amorphous InGaZnO4 quenched at 270 K/ps, Ga atom (with a share of the trapped electrons; neighbours O at 1.86, 1.95 and 1.98 Å; nearest metal Ga at 2.45 Å; 1.48 Å from the defect) at an O vacancy (charge 0; the missing O was bonded to 1 In and 2 Ga; nearest metals Ga at 1.4 Å, Ga at 1.5 Å, In at 2.3 Å, In at 3.3 Å and In at 3.7 Å) by r²SCAN ΔSCF (remark: not checked against measurements; a learned potential made the glass; includes a lasting rearrangement of the glass) -> EB(Ga 2p) − ⟨EB(Ga 2p, defect-free film)⟩ 0.08 eV
amorphous In-Ga-Zn-O (In:Ga:Zn = 2:1:3), Ga atom (neighbours O at 1.81, 1.84 and 1.87 Å; H at 1.58 Å; nearest metal Zn at 2.93 Å; 1.58 Å from the defect) at interstitial H (charge -1; as H on metal; nearest metals Ga at 1.6 Å, Ga at 2.0 Å, Zn at 2.6 Å, Zn at 3.1 Å and In at 3.3 Å) by r²SCAN (remark: such values missed their lab check; a learned potential made the glass; usually not the lowest form at this charge) -> ⁷¹Ga quadrupolar coupling constant C_Q 8.6 MHz, η (EFG) 0.56